First-principles data

ωB97M-V//ωB97X-D3(BJ) gives the gas-phase dissociation GaMe2(NH2)⁺ → GaMe(NH2)⁺ + CH3 (remark: not checked against measurements) a dissociation energy (T = 0 K) of 0.93 eV.
ωB97M-V//ωB97X-D3(BJ) predicts that the gas-phase dissociation TaO(OMe)3⁻ → TaO(OMe)2 + OCH3⁻ (remark: not checked against measurements; the ion is at best metastable) has a dissociation energy (T = 0 K) of 3.21 eV.